{"formula": "platinum selenide PtSe", "sg": "R-3m", "xc": "optPBE-vdW", "density of states N(E) averaged over approximately E_F ± 0.2 eV [states/eV per atom]": 0.572, "⟨v_F⟩ [10⁵ m/s]": 6.021}
{"formula": "Zr-Mo compound ZrMo2", "sg": "Fd-3m", "case": "on the lattice of ZrCo2", "xc": "GGA-PBEsol", "density of states N(E) averaged over approximately E_F ± 0.2 eV [states/eV per atom]": 0.650}
{"formula": "WRu2Co", "sg": "Pmm2", "xc": "SOGGA", "density of states N(E) averaged over approximately E_F ± 0.2 eV [states/eV per atom]": 0.813}
{"formula": "Mg3Y3AgCuZn", "sg": "P-6", "xc": "optB88-vdW", "density of states N(E) averaged over approximately E_F ± 0.2 eV [states/eV per atom]": 0.927}
{"formula": "lanthanum tantalum germanide LaTa2Ge2", "sg": "I4/mmm", "case": "-1.5% biaxial strain in the (100) plane", "xc": "TASK", "density of states N(E) averaged over approximately E_F ± 0.2 eV [states/eV per atom]": 0.256}
{"formula": "Fe-Ir-Al compound FeIr4Al3", "sg": "P4/mmm", "xc": "LDA", "density of states N(E) averaged over approximately E_F ± 0.2 eV [states/eV per atom]": 0.639, "spin polarization around the Fermi energy [%]": -72.97, "maximum spin magnetic moment on a single atom [Bohr magnetons]": 2.943}
{"formula": "B2 AlIr", "sg": "Pm-3m", "case": "at 12 GPa", "xc": "vdW-DF-cx", "density of states N(E) averaged over approximately E_F ± 0.2 eV [states/eV per atom]": 0.273, "⟨v_F⟩ [10⁵ m/s]": 4.485}
{"formula": "Cr-Rh compound CrRh3", "sg": "Pm-3m", "case": "+3.6% uniaxial strain along [111]", "xc": "WC", "density of states N(E) averaged over approximately E_F ± 0.2 eV [states/eV per atom]": 1.044, "⟨v_F⟩ [10⁵ m/s]": 4.499, "spin polarization around the Fermi energy [%]": 34.84, "maximum spin magnetic moment on a single atom [Bohr magnetons]": 1.867}
{"formula": "rock-salt GaTe", "sg": "Fm-3m", "case": "+1.5% uniaxial strain along [001], other dimensions held", "xc": "HSE", "density of states N(E) averaged over approximately E_F ± 0.2 eV [states/eV per atom]": 0.396, "⟨v_F⟩ [10⁵ m/s]": 11.29, "energy difference ΔE with respect to the unstrained lattice [meV per atom]": 0.538, "uniaxial normal stress (compression negative) [GPa]": 0.342}
{"formula": "Ni3AlSi2", "sg": "P4/mmm", "case": "at 2.5 GPa", "xc": "rSCAN", "density of states N(E) averaged over approximately E_F ± 0.2 eV [states/eV per atom]": 0.234}
{"formula": "Li-Zr-Pd-In compound LiZrPdIn", "sg": "P4/nmm", "case": "on the lattice of LiZrNiIn", "xc": "mTASK", "density of states N(E) averaged over approximately E_F ± 0.2 eV [states/eV per atom]": 0.382}
{"formula": "1T'-tantalum ditelluride", "sg": "C2/m", "xc": "LDA", "density of states N(E) averaged over approximately E_F ± 0.2 eV [states/eV per atom]": 0.392}
{"formula": "Nb-Fe-Ir-Ni compound NbFeIrNi", "sg": "Pmmm", "case": "-3% biaxial strain in the (001) plane", "xc": "GGA-PBEsol", "density of states N(E) averaged over approximately E_F ± 0.2 eV [states/eV per atom]": 0.733, "⟨v_F⟩ [10⁵ m/s]": 3.330, "spin polarization around the Fermi energy [%]": -25.66, "maximum spin magnetic moment on a single atom [Bohr magnetons]": 1.433, "orbital part of the moment on the most strongly magnetic element [Bohr magnetons]": 0.065, "energy difference ΔE with respect to the unstrained lattice [meV per atom]": 29.73}
{"formula": "Ni-Au-Al compound Ni2AuAl4", "sg": "R-3m", "xc": "r2SCAN+rVV10", "density of states N(E) averaged over approximately E_F ± 0.2 eV [states/eV per atom]": 0.419}
{"formula": "MgZrPd2", "sg": "Cmmm", "case": "+4.5% biaxial strain in the (100) plane, other dimensions held", "xc": "mBEEF", "density of states N(E) averaged over approximately E_F ± 0.2 eV [states/eV per atom]": 0.640}
{"formula": "Hf-Co-Ga compound HfCo4Ga3", "sg": "I4/mmm", "xc": "GGA-PBEsol", "density of states N(E) averaged over approximately E_F ± 0.2 eV [states/eV per atom]": 0.604}
{"formula": "silver indium tin antimonide Ag2In2SnSb", "sg": "R3m", "xc": "r2SCAN+rVV10", "density of states N(E) averaged over approximately E_F ± 0.2 eV [states/eV per atom]": 0.366}
{"formula": "Ti-Ni-Cu compound TiNiCu2", "sg": "F-43m", "xc": "GGA-PBEsol", "density of states N(E) averaged over approximately E_F ± 0.2 eV [states/eV per atom]": 0.845, "⟨v_F⟩ [10⁵ m/s]": 3.300, "Voigt–Reuss–Hill shear modulus [GPa]": 36.81, "Hill-averaged Young's modulus [GPa]": 103.2, "total energy with respect to the P4/nmm structure [meV per atom]": 27.68, "ν_H": 0.402}
{"formula": "Cr-Fe-Ru compound CrFe2Ru", "sg": "I4/mmm", "xc": "vdW-DF", "remark": "doubtful", "density of states N(E) averaged over approximately E_F ± 0.2 eV [states/eV per atom]": 1.041, "⟨v_F⟩ [10⁵ m/s]": 3.495, "spin polarization around the Fermi energy [%]": -40.27, "maximum spin magnetic moment on a single atom [Bohr magnetons]": 1.224}
{"formula": "Pt-Au-Ni compound Pt4AuNi5", "sg": "P4/mmm", "xc": "GGA-PBEsol", "density of states N(E) averaged over approximately E_F ± 0.2 eV [states/eV per atom]": 1.480, "spin polarization around the Fermi energy [%]": -47.10, "maximum spin magnetic moment on a single atom [Bohr magnetons]": 0.700, "orbital part of the moment on the most strongly magnetic element [Bohr magnetons]": 0.018, "Voigt–Reuss–Hill shear modulus [GPa]": 95.22, "Hill-averaged Young's modulus [GPa]": 252.0}
{"formula": "Ce-Li-In compound CeLi2In", "sg": "P4/mmm", "case": "+1.5% shear strain between [001] and [100]", "xc": "GGA-PBEsol", "density of states N(E) averaged over approximately E_F ± 0.2 eV [states/eV per atom]": 1.510, "⟨v_F⟩ [10⁵ m/s]": 2.078, "energy difference ΔE with respect to the unstrained lattice [meV per atom]": 0.473, "shear component of the stress tensor [GPa]": 0.487}
{"formula": "Sc-Ir-Cd compound Sc3Ir2Cd3", "sg": "P-62m", "xc": "r²SCAN", "density of states N(E) averaged over approximately E_F ± 0.2 eV [states/eV per atom]": 0.603, "Voigt–Reuss–Hill shear modulus [GPa]": 41.55, "Hill-averaged Young's modulus [GPa]": 110.2, "elastic constant C11 [GPa]": 165.1, "elastic constant C12 [GPa]": 90.76, "elastic constant C13 [GPa]": 71.18}
{"formula": "Mg-Ti-Cd compound Mg2TiCd", "sg": "P4/mmm", "xc": "GGA-PBEsol", "density of states N(E) averaged over approximately E_F ± 0.2 eV [states/eV per atom]": 0.964, "⟨v_F⟩ [10⁵ m/s]": 3.045, "Voigt–Reuss–Hill shear modulus [GPa]": 26.15, "Hill-averaged Young's modulus [GPa]": 69.81, "elastic constant C11 [GPa]": 81.19, "elastic constant C12 [GPa]": 76.87}
{"formula": "Mo-Co-Rh compound Mo2Co5Rh", "sg": "Amm2", "xc": "r²SCAN", "density of states N(E) averaged over approximately E_F ± 0.2 eV [states/eV per atom]": 0.665, "spin polarization around the Fermi energy [%]": 21.01, "maximum spin magnetic moment on a single atom [Bohr magnetons]": 0.952}